harmonic transition-state theory on RPBE//rev-vdW-DF2 predicts that the dissociation of adsorbed CH3CH(CH3)OH into adsorbed CH3CH(CH3)O and H on the Rh(111) surface precovered with 1.9 MeCp ligands per nm² (surface cell area 1.57 nm²) (remark: any barrier to entering the layer is left out; may be too fast, as any rise to the separated fragments isn't counted) has a log10 of the reactive uptake coefficient at 300 °C, excluding site blocking by the layer of -12.2.
harmonic transition-state theory on r²SCAN+rVV10//rev-vdW-DF2 gives the reaction Mo(CH2CHCH2)Cp(CO)2* → Mo(CH2CHCH2)(CO)2* + (Cp)* on Mo(321) precovered with 10.8 H per nm² (surface cell area 1.67 nm²) (remark: the same calculation in rev-vdW-DF2 missed its lab check on clean surfaces' barriers; the barrier may be too high, as the path starts above the reactants' lowest state; may be too fast, as any rise to the separated fragments isn't counted) a log10 of the reactive uptake coefficient at 300 °C, excluding site blocking by the layer of 0.0.